1. gaseous InMe2(tBu), name: (tert-butyl)dimethylindium: PBE0-D3(BJ)//ωB97X-D3(BJ) (remark: not checked against measurements) vertical IE 7.79 eV, adiabatic ionization energy (AIE) 6.85 eV, adiabatic EA 0.42 eV, VDE of the anion 1.11 eV